First-principles data

PBEsol predicts that cubic barium vanadium oxide BaVO₃ (Pm3̄m) has a magnetization M of 0.06 μB per atom.
HSE06 predicts that LaGdGeN2O2 (P3m1) has a magnetization M of 1.00 μB per atom.
PBEsol gives Ni4CrSe8 (F-43m) (remark: not the ground state) a magnetization M of 0.16 μB per atom.
HISS gives hexagonal intermetallic Co₅Cu (P6̄m2) a magnetization M of 1.52 μB per atom.